Zn3GeO5 (Cc) by r2SCAN -> net magnetization 0.00 Bohr magnetons per atom
Fe16Al4Ge3O32 (P1, No. 1) by HSE06 -> theoretical bandgap energy 1.27 eV